Computed values

Task: estimate the rev-vdW-DF2 result for the band of the Ga-N stretch of NH2 bonded to Ga (mixed with the antisymmetric Ga-N stretch of NH bonded to three Ga; skeletal bend at NH bonded to three Ga; 6 modes per cell) on GaN(10-10), with one NH2 on each top Ga and one H on each top N (1.0 nm² cell).
Answer: average bond length for the stretching mode 1.904 Å

Q: What does PBEsol + Landauer transport give for Mn at the coherent Σ3 (112)[1-10] twin STGB of Mo (bcc) (Mo-site substitution, solute areal density 1.37 nm⁻²) (remark: the same calculation in r2SCAN missed its lab check on pure metals' clean boundaries; the functionals differ widely on the added resistance; what a magnetic solute adds depends strongly on the functional; the functionals differ on the solute's moment; may not be converged)?
A: The spin-up resistance-area product is 1.39 fΩ m² and the spin-down channel area-specific resistance is 1.32 fΩ m².

Q: What does ωB97X-D3(BJ) give for gaseous SnCl2(NH2)⁻ (singlet, anion of: amidodichlorotin)?
A: The zero-point vibrational energy is 0.719 eV, the ω_min (harmonic) is 34 cm⁻¹ and the max. harmonic vib. freq. is 3596 cm⁻¹.

Q: What does rev-vdW-DF2 give for the surface reaction CHCHC_ads → CHC_ads + CH_ads on Rh(111) with a N precoverage of 4.0 × 10¹⁴ atoms/cm² (supercell area of 1.01 nm²) (remark: this method missed its lab check on clean surfaces' barriers)?
A: The transition-state energy relative to the adsorbed reactant is 1.23 eV, the transition-state energy relative to the separately adsorbed products is 0.96 eV and the difference in gas-referenced transition-state energy between the covered and clean surfaces (covered − clean) is 0.48 eV.